r2SCAN gives Ta3B2C2 [P6_3/mmc] (face: (0 0 1), rich: C) a (001) surface energy γ for the lowest-energy termination at the carbon-rich limit of 2.35 J m⁻² and a WF of the (001) termination with the lowest surface energy at the C-rich chemical potential limit of 6.48 eV.